DFT results

Compound & System & Method & Remark & Result \\
\hline
WS2 & recoiling W atom, 2H polytype, bonded to 6 S, 150-atom cell at 0 K, at r2SCAN+rVV10's lattice, kicked about 3° off the line of one of its bonds, away from that neighbour, 42° from pointing at a bonded neighbour, 47° from the c axis, on a line that passes 1.3 Å from the S atom 3.8 Å ahead & r²SCAN molecular dynamics & not checked against measurements; from the kinematics of one head-on collision with a free atom & kinematic threshold energy E$_{th}$ of incident H ions for any lasting lattice damage 908 eV; kinematic threshold energy E$_{th}$ of incident He ions for any lasting lattice damage 236 eV; kinematic threshold energy E$_{th}$ of incident B ions for any lasting lattice damage 93.9 eV; kinematic threshold energy E$_{th}$ of incident F ions for any lasting lattice damage 58.0 eV; kinematic threshold energy E$_{th}$ of incident Ar ions for any lasting lattice damage 33.6 eV; kinematic threshold energy E$_{th}$ of incident As ions for any lasting lattice damage 23.9 eV \\
CC(O)CHC(CF$_2$)O* → CC(O)CHC(CF)O* + F* step on the (001) face of Al/Cu-terminated η2-CuAl, indexed with b < c < a & - & harmonic transition-state theory on optB88-vdW//rev-vdW-DF2 & the same calculation in rev-vdW-DF2 missed its lab check on barriers; the surface itself rearranges & log10(k$_1$/s⁻¹), forward step, T = 200 °C 11.9; log10(k$_1$/s⁻¹), forward step, T = 300 °C 12.1; log10(k$_1$/s⁻¹), forward step, T = 400 °C 12.2; log10 of the reverse rate constant in s⁻¹ at 300 °C, per site at unit coverages -3.7 \\
O-vacancy defect in a-In-Ga-Zn-O of metal composition In:Ga:Zn = 5:1:6 (atomic) & model 2 (162 atoms/cell) & DD-PBE0 + transition-state theory with r²SCAN prefactors & a learned potential made the glass; not checked against measurements; corrected for the glass's own relaxation & log10 of the defect diffusion coefficient in cm²/s at 200 °C, with the Fermi level at the CBM and trapping at charge 0 -16.1; log10 of the defect diffusion coefficient in cm²/s at 300 °C, with the Fermi level at the CBM and trapping at charge 0 -13.3 \\
zircon (ZrSiO$_4$) & vacancy–F complex (V$_{\mathrm{O}}$–F$_{\mathrm{O}}$), lowest-energy structure taken separately for each charge & DFT-r2SCAN & its two charges lie on unlike sites or axes; not checked against measurements & (+1/−1) thermodynamic transition level above the valence band edge 4.59 eV; pressure coefficient of ε(+1/-1) − E$_V$ 8 meV/GPa; pressure coefficient of E$_C$ − ε(+1/-1) 19 meV/GPa \\